First-principles data

Hf3Zr3C2N2 (space group Pm), 1 + 1 superlattice by PBEsol => average DOS within approximately ±0.4 eV of the Fermi level 0.499 states/eV per atom
titanium diselenide, atomically thin sheet by PBE+D3(BJ) => heat of formation -1.0 eV/atom
thallium(I) oxide, atomically thin sheet, two layers, turned 180°, Tl over Tl by MACE-MPA-0 (machine-learned potential) => interlayer binding energy of the bilayer 0.021 J/m^2
VSSe, atomically thin sheet by LDA (remark: doubtful) => average DOS within approximately ±0.2 eV of the Fermi level 0.887 states/eV per atom
hcp ruthenium by PW91 => average DOS within approximately ±0.4 eV of the Fermi level 0.862 states/eV per atom
Fe2CoPt3NiRh (space group Pmm2), 1 + 1 superlattice by PBEsol => net magnetization 1.3 Bohr magnetons per atom
zinc-blende SiGe (space group F-43m), 1 + 1 superlattice by LDA => Voigt–Reuss–Hill shear modulus 59.20 GPa, Hill-averaged Young's modulus 143.4 GPa
Mg2SSe (space group Pmc2_1) by PBE+D3 => calculated band gap 2.8 eV
GeSSe, atomically thin sheet by LDA (remark: doubtful) => workfunction 5.7 eV
K2SeBr3Cl3 (space group R-3m), 2 + 2 superlattice by PBE (remark: doubtful) => average electron effective mass 0.52 m₀
tin disulfide, atomically thin sheet, two layers, turned 180°, S over a deeper S by r²SCAN => electron affinity χ 5.3 eV
AlGaP2 (space group P-4m2), 3 + 3 superlattice by GLLB-SC => average electron effective mass 0.37 m₀